Computed values

| formula | space group | system | theory | remark | principal ⁴⁷Ti hyperfine value (smallest in size) [MHz] | principal ⁴⁷Ti hyperfine value (middle in size) [MHz] | principal ⁴⁷Ti hyperfine value (largest in size) [MHz] | core-polarization part of the isotropic ⁴⁷Ti hyperfine coupling [MHz] |
|---|---|---|---|---|---|---|---|---|
| rutile TiO2 | P42/mnm | vacancy of O, charge +1, spin 1/2, about Cs symmetry, nucleus: Ti with 6 O at 1.91 to 1.99 Å, 3.51 Å from the atom with the most spin | DFT-HSE06 | hardly checked against measurements for such a metal; the defect's images may have set the spin's place; much of the isotropic part may be the PAW potential's error; its structure isn't quite that of the measured centre; the orbital term is left out, and may be large | -2.58 | -2.93 | -4.21 | 1.29 |
| tetragonal SrTiO3 | I4/mcm | vacancy of O next to a vacancy of Sr, charge +1, spin 1/2, on the O site with 4 Sr and 2 Ti at a mean 2.49 Å, about C1 symmetry, nucleus: Ti with 5 O at 1.76 to 1.93 Å, 1.93 Å from the atom with the most spin | DFT-HSE06 | this charge is never the stable one; some of the distortion may be the host's own | 5.55 | 5.83 | 5.97 | -2.08 |
| HfZrO4 | Pc | Ti on Hf's site, polar orthorhombic phase, Hf and Zr in alternate (001) planes, charge -2, spin 1, about C1 symmetry, nucleus: Ti with 7 O at 2.15 to 2.41 Å, part of the defect and with the most spin | DFT-HSE06 | transition-metal guests' couplings missed their lab check; much of the isotropic part may be the PAW potential's error; the orbital term is left out, and may be large | 37.5 | 41.7 | 44.7 | 50.6 |
| 4H-SiC | P63mc | Ti on Si's site next to a vacancy of Si, 4H polytype, charge -3, spin 1/2, on the hexagonal site of Si and the quasi-cubic site of Si, about C1 symmetry, nucleus: Ti with 4 C at 1.85 to 2.19 Å, part of the defect, 4.32 Å from the atom with the most spin | DFT-HSE06 | transition-metal guests' couplings missed their lab check | 0.15 | -0.27 | 0.44 | 0.28 |
| Si2N2O | Cmc21 | Ti on Si's site, charge -2, spin 1, about C1 symmetry, nucleus: Ti with 1 O at 1.91 Å and 3 N at 2.05 to 2.08 Å, part of the defect and with the most spin | DFT-HSE06 | transition-metal guests' couplings missed their lab check; this charge is never the stable one; the ground state is unsure; much of the isotropic part may be the PAW potential's error; the orbital term is left out, and may be large | 23.5 | 30.5 | 44.3 | 48.0 |
| monoclinic HfO2 | - | Ti_Hf-V_O, charge +1, spin 1/2, on the O site with 3 Hf at a mean 2.08 Å, about C1 symmetry, nucleus: Ti with 6 O at 1.96 to 2.28 Å, part of the defect and with the most spin | DFT-HSE06 | transition-metal guests' couplings missed their lab check; much of the isotropic part may be the PAW potential's error; the orbital term is left out, and may be large | 8.46 | 10.5 | 58.9 | 55.7 |